Calculations on YbGaAl (P-3m1, #164) (U: 5, valence: 2) with r2SCAN+U, with Yb²⁺ and U = 5 eV yield an energy position of the topmost occupied 4f state from r²SCAN+U of -0.9 eV. With r2SCAN+U, with Dy³⁺ and U = 5 eV, we obtain for NaDyTi2O6 (R3, #146) (U: 5, valence: 3) an energy position of the topmost occupied 4f state from r²SCAN+U of -1.7 eV and an energy position of the first unoccupied 4f state from r²SCAN+U of 4.6 eV.